First-principles data

crystal  space group  functional  theoretical absorption onset relative to the band gap [eV]  direct absorption onset at α = 10 μm⁻¹ [eV]  coefficient of direct absorption for 589 nm light [per μm]  limiting efficiency of a 0.5-micrometre-thick solar cell based on the direct absorption spectrum [%]
CuScSn$_2$S$_5$  Cmc2$_1$  r2SCAN shifted to the HSE06 gap  0.35  1.79  19  23.8
Na$_3$In$_3$SnS$_8$  R$\bar{3}$m  r2SCAN shifted to the HSE06 gap  0.74  4.02  0.00  3.3